Simulation summary

TiCl4 adsorbed on the clean W(110) surface, intact molecule, surface coverage 0.88 nm^-2 | RPA@PBEsol//r²SCAN+rVV10 (remark: not checked against measurements; the RPA's k-mesh may be too coarse; at best metastable, as a reacted form is lower in r2SCAN+rVV10) | adsorption energy, defined as E(adsorbate/surface) − E(surface) − E(free adsorbate) -3.60 eV
aqueous cleavage of the Ge-S bond of Ge(OH)3-SGeH3 (a cluster model of sulfur-passivated germanium) by HCl, 3 more waters included explicitly, 1 mol dm⁻³ etchant with its components already associated, proceeds associatively | PBE0-D3(BJ)/SMD//B3LYP-D4 (remark: this method missed its lab check) | free energy of the pre-reaction complex with respect to the isolated reactants at 25 °C 6.8 kJ/mol | ΔG_TS1 referenced to the separate reactants (Ge–Cl bond making and H transfer, T = 25 °C) 71.5 kJ/mol | ΔG(INT) vs. separated reactants (adduct, 25 °C) 71.7 kJ/mol | G(product complex) − G(separated reactants) at 25 °C 31.7 kJ/mol
a-In-Zn-O (cation ratio In:Zn = 1:1), Zn atom (bonded to 5 O at 1.96 to 2.25 Å), pristine structure from quench run 3 | LAK on r²SCAN geometries (remark: such values missed their lab check; a learned potential made the glass) | ⁶⁷Zn quadrupole coupling constant (C_Q) -17.5 MHz
free-standing monolayer 1H-WSe2 with a vacancy of one W and three of its Se neighbours (cut from the upper face), 77-atom supercell of the sheet | r²SCAN+rVV10 | highest filled level relative to the vacuum (upper face) -5.17 eV | lowest empty level relative to the vacuum (upper face) -4.31 eV
YNiAl4 in Cmcm, r2SCAN-relaxed structure, a < c < b | r²SCAN | Sharvin conductance per unit area through the (111) plane 0.523 ×10¹⁵ S/m²
wz-AlN:Li,Hf with 12.5% Li and 25% Hf as percentages of all cation sites, fully relaxed, single Al30Hf12Li6N48 SQS, single domain | LDA (remark: not checked against measurements) | piezoelectric stress coefficient e33 3.66 C m⁻² | piezoelectric stress coefficient e31 -0.86 C m⁻² | piezoelectric stress coefficient e15 -0.20 C m⁻² | thin-film piezoelectric stress constant e31,f (clamped) -4.21 C m⁻²
dissociation of adsorbed CCHCHC into 2 adsorbed CHC on the N/Ti-terminated TiN(100) surface | rev-vdW-DF2 (remark: a much lower path may exist) | length of the breaking C-C bond at the TS 1.98 Å | imaginary frequency of the transition state (magnitude, rigid slab) 418 cm-1 | Bader charge on the adsorbate in the transition state (net) -1.11 e | ΔZPE‡ (forward) -0.18 eV
freestanding ZrO2 membrane with (101) faces and 8 cation layers, derived from the polar oIII polymorph (Pca2_1), polar c axis, 37 Å² surface cell with 2 H2O adsorbed per face and 1 H⁺ moved from the P+ face to the P− face | r²SCAN+rVV10 (remark: not checked against measurements) | effective co-ordination number of cation layer 7, counting inwards from the face with positive bound polarisation charge 6.9 | effective co-ordination number of cation layer 8, counting inwards from the face with positive bound polarisation charge 6.2
(100)-oriented TiO2/GeO2 superlattice in the rutile structure, 5/1 cation-layer stacking, stress-free | LDA (remark: not checked against measurements) | formation energy from 0.833 rutile TiO2 and 0.167 rutile GeO2 2.8 meV per formula unit
amorphous In-Ga-Zn oxide (In:Ga:Zn = 1:3:6), O atom (bonded to 1 In and 2 Ga; 3.48 Å from the defect) at an O vacancy (charge 0; the missing O was bonded to 2 In, 1 Ga and 1 Zn; nearest metals Zn at 1.8 Å, In at 1.8 Å, Ga at 2.3 Å, In at 2.6 Å and Zn at 3.3 Å) | HSE06 on r²SCAN geometries (remark: such values missed their lab check; a learned potential made the glass; it may ionize in a larger cell) | ¹⁷O C_Q 4.54 MHz
V_O defect in amorphous InGaZnO4 with a low density of 5.24 g/cm³, sample average, E_F set to the CBM, μ = ½E(O2) | HSE06 (remark: a learned potential made the glass; not checked against measurements) | lowest defect formation energy over all sites, charge state +2 2.36 eV | lowest defect formation energy over all sites, charge state 0 2.35 eV
SiC in F-43m, Frank partial of vacancy type, Burgers vector 1/3⟨111⟩, line along ⟨110⟩, fault plane (111), lowest core structure found, dipole array with cores 13 Å apart | r²SCAN (remark: not checked against measurements; the cell has little or no gap, so it may not be converged) | shortest Si–C bond at the C dislocation core 1.80 Å | d_max(Si–C) at the C core 2.04 Å | minimum C-C bond length at the C core 1.52 Å | max. C-C bond length, C core 1.75 Å
gas-phase DEA reaction TiOBr2 + e⁻ → TiOBr⁻ + Br | B2GP-PLYP-D3(BJ)//ωB97X-D3(BJ) (remark: not checked against measurements) | 0 K thermochemical limit for the reaction 2.59 eV
aqueous cleavage of the Si-N bond of Si(NH2)3-NH2 (a cluster model of silicon nitride) by HO2⁻ (keeping its O-O bond), microsolvated by 3 extra waters, 1 mol/L etchant, associative route | r²SCAN-D4/SMD//B3LYP-D4 (remark: this method missed its lab check; in ωB97M-V/SMD it lies below a neighboring minimum, so is no barrier from that side) | Gibbs free energy change from the isolated reactants to the second transition state (hydrogen transfer) at 25 °C 22.8 kJ/mol
CO⁺ formation by elimination of neutral MoCl2(CO) from gas-phase MoCl2(CO)2⁺ | ωB97M-V//ωB97X-D3(BJ) (remark: not checked against measurements; a ground state's spin is unsure) | ΔE_diss(0 K) 7.48 eV
AlMe3 adsorbed on bare β-Ga2O3(010), intact molecule, surface coverage 0.73 nm^-2 | r²SCAN+rVV10 (remark: partly dissociated, with a bond stretched by over 18%; the surface is metastable, as it has a lower form; at best metastable, as a reacted form is lower in r2SCAN+rVV10) | shortest bond from adsorbate C to surface Ga 2.02 Å | shortest bond from adsorbate Al to surface O 1.76 Å | largest Δr(Al–C) upon adsorption 0.478 Å | largest Δr(C–H) upon adsorption 0.012 Å